Q: What does r2SCAN+SOC give for Ti2PtAl3 (R-3m)?
A: The E_form is -0.73 eV atom⁻¹.

Q: What does r2SCAN give for CuInNiSn2 (P3m1, No. 156)?
A: The E_form is 0.05 eV atom⁻¹.